ClNNa2 in P-6m2, No. 187 was studied in DFT-LDA, where its formation energy from the elements equals -1.14 eV per atom.

Within DFT (PBE), CuNi in Pm-3m, No. 221 is found to have a formation energy from the elements of 0.08 eV per atom.

Within PBE+U, MnNa14NiO9 in P3, No. 143 is found to have a formation energy from the elements of -1.49 eV per atom.

antimony arsenide (SbAs) in R3m, No. 160 was studied in SevenNet-0 (machine-learned potential), where its formation energy from the elements equals -0.01 eV per atom.